First-principles data

NiAl (Pm-3m), Mg migration by the vacancy mechanism, on Ni's site, paired with a vacancy of Ni; r²SCAN; magnetic moment of Mg at the transition state 0.0 Bohr magnetons; saddle-point relaxation volume 12.4 Å3; closest Mg-Al contact in the saddle-point configuration 2.59 Å; closest Mg-Ni contact in the saddle-point configuration 2.80 Å